Computed values

The reaction Si-Si + HBr → Si-Br + H-Si of one molecule with one Si-Si bond in H12Si108 model of a-Si:H with 10% H (at one 2.31 Å bond picked as typical, with the attacked Si bonded to 4 Si, and the leaving Si to 4 Si at angles of 100°, 103° and 109° to the bond, in the product) was studied in r²SCAN+rVV10 (remark: a learned potential made the glass; other bonds change too; the molecule splits at another bond first; the attacked bond doesn't fully break), where its atoms-in-molecules (AIM) charge on the Si undergoing attack equals 0.40 e, its leaving Si Bader charge equals -0.12 e, its net Bader charge on the reacting molecule's Br equals -0.59 e and its partial charge (Bader) on the transferred H equals -0.73 e. Within r²SCAN+rVV10, the reaction Si-O + CH3OH → Si-OCH3 + H-O of one molecule with one Si-O bond in Si27C18O45H54 model of porous organosilicate glass (SiCOH) with two methyls for every three silicon atoms (at one 1.61 Å bond picked as typical, with the attacked Si bonded to 4 O, and the leaving O to 2 Si at an angle of 143° to the bond, in the product) (remark: the glass is a bond-switching model) is found to have an atoms-in-molecules (AIM) charge on the Si undergoing attack of 3.26 e, a leaving O Bader charge of -1.48 e, a net Bader charge on the reacting molecule's O of -1.40 e and a partial charge (Bader) on the transferred H of 0.66 e. Within r²SCAN+rVV10, the reaction Si-O + NH3 → Si-NH2 + H-O of one molecule with one Si-O bond in amorphous La2Si2O7 (at one 1.71 Å bond picked as typical, with the attacked Si bonded to 4 O, and the leaving O to 2 Si and 1 La at angles of 88° and 127° to the bond, with the molecule beside it, before it reacts) (remark: a learned potential made the glass; other bonds change too) is found to have an atoms-in-molecules (AIM) charge on the Si undergoing attack of 3.19 e, a leaving O Bader charge of -1.65 e, a net Bader charge on the reacting molecule's N of -1.34 e and a partial charge (Bader) on the transferred H of 0.46 e. Within r²SCAN+rVV10, the reaction Si-O + NH3 → Si-NH2 + H-O of one molecule with one Si-O bond in borosilicate glass with four B to 15 Si (modelled as Si30B8O72) (at one 1.62 Å bond picked for a low transition state, with the attacked Si bonded to 4 O, and the leaving O to 1 B and 1 Si at an angle of 126° to the bond, in the product) (remark: the glass is a bond-switching model; other bonds change too) is found to have an atoms-in-molecules (AIM) charge on the Si undergoing attack of 3.23 e, a leaving O Bader charge of -1.46 e, a net Bader charge on the reacting molecule's N of -1.67 e and a partial charge (Bader) on the transferred H of 0.66 e. Within r²SCAN+rVV10, the reaction Si-N + HCl → Si-Cl + H-N of one molecule with one Si-N bond in glassy Si4O5N2 (at one 1.62 Å bond picked for a low transition state, with the attacked Si bonded to 4 N, and the leaving N to 2 Si at an angle of 142° to the bond, with the molecule beside it, before it reacts) (remark: a learned potential made the glass) is found to have an atoms-in-molecules (AIM) charge on the Si undergoing attack of 3.09 e, a leaving N Bader charge of -2.23 e, a net Bader charge on the reacting molecule's Cl of -0.38 e and a partial charge (Bader) on the transferred H of 0.37 e. Within r²SCAN+rVV10, the reaction Si-N + CH3OH → Si-OCH3 + H-N of one molecule with one Si-N bond in a-SiBCN containing 8 at.% H (Si28B24N54C8H10 cell) (at one 1.75 Å bond picked as typical, with the attacked Si bonded to 4 N, and the leaving N to 3 Si at angles of 99° and 125° to the bond, before the molecule comes) (remark: the glass is a bond-switching model) is found to have an atoms-in-molecules (AIM) charge on the Si undergoing attack of 3.11 e and a leaving N Bader charge of -2.32 e. The reaction Si-O + H2 → Si-H + H-O of one molecule with one Si-O bond in amorphous MgSiO3 (at one 1.65 Å bond picked for a low transition state, with the attacked Si bonded to 4 O, and the leaving O to 1 Si and 2 Mg at angles of 93° and 113° to the bond, before the molecule comes) was studied in r²SCAN+rVV10 (remark: a learned potential made the glass), where its atoms-in-molecules (AIM) charge on the Si undergoing attack equals 3.22 e and its leaving O Bader charge equals -1.64 e. The reaction Si-O + CH3OH → Si-OCH3 + H-O of one molecule with one Si-O bond in amorphous Si2N2O (at one 1.63 Å bond picked for a low transition state and for a low product, with the attacked Si bonded to 3 O and 1 N, and the leaving O to 2 Si at an angle of 120° to the bond, at the transition state) was studied in r²SCAN+rVV10 (remark: a learned potential made the glass; the attacked bond doesn't fully break), where its atoms-in-molecules (AIM) charge on the Si undergoing attack equals 3.21 e, its leaving O Bader charge equals -1.57 e, its net Bader charge on the reacting molecule's O equals -1.37 e and its partial charge (Bader) on the transferred H equals 0.65 e. The reaction Si-CH3 + CH3OH → Si-OCH3 + CH4 of one molecule with one Si-CH3 bond in Si40C44H60 model of a-SiC:H at 42 at% H (at one 1.89 Å bond picked for a low product, with the attacked Si bonded to 4 C, and the leaving C to 3 H and 1 Si at angles of 104°, 109° and 122° to the bond, with the molecule beside it, before it reacts) was studied in r²SCAN+rVV10 (remark: the glass is a bond-switching model), where its atoms-in-molecules (AIM) charge on the Si undergoing attack equals 2.78 e, its leaving C Bader charge equals -0.69 e, its net Bader charge on the reacting molecule's O equals -1.20 e and its partial charge (Bader) on the transferred H equals 0.61 e. The reaction Si-O + HBr → Si-Br + H-O of one molecule with one Si-O bond in borophosphosilicate glass with three B and two P to 14 Si (modelled as Si28B6P4O75) (at one 1.6 Å bond picked for a low product, with the attacked Si bonded to 4 O, and the leaving O to 1 B and 1 Si at an angle of 140° to the bond, in the product) was studied in r²SCAN+rVV10 (remark: the glass is a bond-switching model), where its atoms-in-molecules (AIM) charge on the Si undergoing attack equals 3.16 e, its leaving O Bader charge equals -1.50 e, its net Bader charge on the reacting molecule's Br equals -0.68 e and its partial charge (Bader) on the transferred H equals 0.67 e. The reaction Si-O + H2S → Si-SH + H-O of one molecule with one Si-O bond in amorphous SiOCN with 11% H (modelled as Si40O40N18C10H14) (at one 1.68 Å bond picked for a low product, with the attacked Si bonded to 2 O, 1 N and 1 C, and the leaving O to 2 Si at an angle of 153° to the bond, with the molecule beside it, before it reacts) was studied in r²SCAN+rVV10 (remark: the glass is a bond-switching model), where its atoms-in-molecules (AIM) charge on the Si undergoing attack equals 3.04 e, its leaving O Bader charge equals -1.64 e, its net Bader charge on the reacting molecule's S equals 0.03 e and its partial charge (Bader) on the transferred H equals -0.01 e. Within r²SCAN+rVV10, the reaction Si-O + NH3 → Si-NH2 + H-O of one molecule with one Si-O bond in glassy ZrSiO4 (at one 1.68 Å bond picked for a low product, with the attacked Si bonded to 4 O, and the leaving O to 1 Si and 2 Zr at angles of 101° and 129° to the bond, in the product) (remark: a learned potential made the glass; other bonds change too) is found to have an atoms-in-molecules (AIM) charge on the Si undergoing attack of 3.20 e, a leaving O Bader charge of -1.30 e, a net Bader charge on the reacting molecule's N of -1.64 e and a partial charge (Bader) on the transferred H of 0.64 e.